An F atom (in CHF2; bonded to C; one of 2 alike) of reacted CF2 (turned into CHF2 (with H from the slab, on Ru)) on Ru(0001) with 1 ML of H in fcc sites (surface coverage 0.99 nm⁻²) was studied in r2SCAN ΔSCF on r2SCAN+rVV10 geometries (remark: not checked against measurements; other products may be lower), where its F 1s XPS chemical shift referenced to F bonded to C in the free CF2 molecule after addition of the adsorbate-free surface's work function equals -4.87 eV, its initial-state term of ΔEB(F 1s) relative to F attached to C in CF2 gas, after adding the work function Φ of the adsorbate-free surface equals -1.91 eV and its final-state relaxation contribution to the F 1s chemical shift from fluorine bonded to carbon in the free CF2 molecule, vacuum-referenced by adding the adsorbate-free surface's work function equals -2.96 eV.
An F atom (in CHF2; bonded to C; one of 2 alike) of reacted CF2 (turned into CH2F2O (with H2O from the slab, with no bond to the surface)) on amorphous Al2O3 with 7.2 OH per nm² (coverage 0.90 per nm²) was studied in PBEsol ΔSCF on r2SCAN+rVV10 geometries (remark: not checked against measurements; one small patch, and a learned potential made the glass; the surface is metastable, as it has a lower form; other products may be lower), where its F 1s binding energy minus that of F bonded to C in gaseous CF2 equals -2.16 eV.